Simulation summary

| compound | symmetry | method | remark | energy of mixing ΔE_mix (reference states: MgTiRuIr and CdTiRuIr, both in space group F-43m) [meV/atom] |
|---|---|---|---|---|
| Mg2CdTi3Ru3Ir3 | Imm2 | optB88-vdW | doubtful: it includes the strain energy of another functional's geometry | -2.672 |